DFT results

[r²SCAN] Ta₂TiSi₃C₆ (P3m1, #156), biaxial ε∥ = +1%, (112̄0) plane: strain perpendicular to the (112̄0) plane = -0.572 %
[r²SCAN] YZnPb (P63/mmc), -0.75% biaxial strain in the (11-20) plane: strain perpendicular to the (112̄0) plane = 0.494 %
[HSE] Na₂SrSe₂ (P3̄m1, #164), biaxial ε∥ = +2%, (112̄0) plane: strain perpendicular to the (112̄0) plane = -1.353 %
[r²SCAN] CaIn₂ (P6₃/mmc, #194), biaxial ε∥ = +1.5%, (112̄0) plane: strain perpendicular to the (112̄0) plane = -0.843 %